crystal & case & theory & remark & bond dissociation energy at 0 K [eV] \\
\hline
gas-phase dissociation Mo(cod)(CO) → Mo(CO) + cod & cod: 1,5-cyclooctadiene & PBE0-D3(BJ)//ωB97X-D3(BJ) & not checked against measurements & 2.79 \\
CrO2I2 → CrO2I + I (gas phase) & - & PBE0-D3(BJ)//ωB97X-D3(BJ) & not checked against measurements; the double hybrid and the other functionals disagree & 1.80 \\
gas-phase dissociation Rh(MeCp)(C2H4)2 → Rh(MeCp)(C2H4) + C2H4 & - & ωB97M-V//ωB97X-D3(BJ) & not checked against measurements & 1.56 \\
the gas-phase dissociation InMe(NH2)2 → InMe(NH2) + NH2 & - & r2SCAN-D4//ωB97X-D3(BJ) & not checked against measurements & 2.89 \\
IrI(CO)2 → Ir(CO)2 + I (gas phase) & - & CCSD(T)//ωB97X-D3(BJ) & not checked against measurements; includes a large, rough spin-orbit shift & 2.82 \\
the gas-phase dissociation AlH2(NHMe) → AlH(NHMe) + H & - & r2SCAN-D4//ωB97X-D3(BJ) & not checked against measurements & 3.46 \\
gas-phase dissociation GeMe2(OH)2 → GeMe2(OH) + OH & - & CCSD(T)//ωB97X-D3(BJ) & not checked against measurements & 4.71 \\
WFCl3 → WCl3 + F (gas phase) & - & B2GP-PLYP-D3(BJ)//ωB97X-D3(BJ) & not checked against measurements & 5.10 \\
gas-phase dissociation SiH2(OSiMe3) → SiH2 + OSiMe3 & - & ωB97M-V//ωB97X-D3(BJ) & not checked against measurements & 4.35 \\
vapor-phase Te(NH2) splitting into one tellurium atom and NH2 & - & B2GP-PLYP-D3(BJ)//ωB97X-D3(BJ) & not checked against measurements & 2.19 \\
gas-phase dissociation SbH2(SMe) → SbH(SMe) + H & - & CCSD(T)//ωB97X-D3(BJ) & not checked against measurements & 2.65 \\
gas-phase dissociation MgMe(NH2) → MgMe + NH2 & - & ωB97M-V//ωB97X-D3(BJ) & not checked against measurements & 3.67 \\
TaO2H → Ta(O)H + O (gas phase) & - & CCSD(T)//ωB97X-D3(BJ) & not checked against measurements; a ground state's spin is unsure & 7.31 \\
gas-phase dissociation AlMe2(OH) → AlMe(OH) + CH3 & - & CCSD(T)//ωB97X-D3(BJ) & not checked against measurements & 3.53 \\
vapor-phase C(OH) splitting into one carbon atom and OH & - & ωB97M-V//ωB97X-D3(BJ) & not checked against measurements & 5.58 \\
SnFCl → SnCl + F (gas phase) & - & r2SCAN-D4//ωB97X-D3(BJ) & not checked against measurements & 5.12 \\